First-principles data

C1 Ge2 Sn1 (R3m) (at p = 6 GPa) was studied in r²SCAN, where its cell volume per atom equals 18.3 Å³ per atom.
ordered Sc0.625Al0.375N (R-3m) was studied in PET-MAD-S 1.6 (machine-learned potential), where its cell volume per atom equals 10.1 Å³ per atom.
vanadium diboride (R-3m) (in the CrB2 lattice) was studied in MACE-MPA-0 (machine-learned potential) (remark: without LO-TO splitting), where its ω_max(Γ) equals 984 1/cm.
SiSn (P-6m2) (at 3 GPa) was studied in GGA-PBEsol, where its cell volume per atom equals 25.7 Å³ per atom.
Within GGA-PBEsol, Ca3 Ge1 O1 (Imma) (+2.25% equibiaxial strain in (001), other strain components zero) is found to have a strain energy of 9.513 meV/atom and a mean biaxial stress (tension positive) of 3.152 GPa.
ordered CdBeS0.5Se1.5 (P3m1) was studied in GGA-PBEsol, where its elastic Debye temperature θ_D equals 258.6 K.
Cr1 F6 Y1 (R-3) (-4.5% equibiaxial strain in (0001), other strain components zero) was studied in r²SCAN, where its net spin moment equals 0.38 μB per atom.
Ag1 In2 Zr1 (P4/mmm) was studied in GGA-PBEsol, where its DOS within ~0.2 eV of E_F equals 0.376 states/eV per atom, its average v_F equals 5.856 10⁵ m/s, its G_Hill equals 50.74 GPa, its E_Hill equals 130.4 GPa, its elastic modulus C11 equals 152.5 GPa and its elastic modulus C12 equals 73.80 GPa.
Within r²SCAN, C1 Hf3 N3 Nb1 (P3m1) is found to have a cell volume per atom of 11.6 Å³ per atom.
Within PET-OMAD-S (machine-learned potential), SnPbTi2O6 (I4mm) is found to have a polycrystalline shear wave velocity of 2.413 km s⁻¹ and an elastic Debye temperature θ_D of 341.1 K.
Within BLYP, ordered AlP0.6As0.2Sb0.2 (R3m) is found to have a calculated minimum direct energy gap of 0.638 eV.
Ga2 Po1 S4 (I4/m) was studied in r²SCAN, where its static relative permittivity equals 12.8.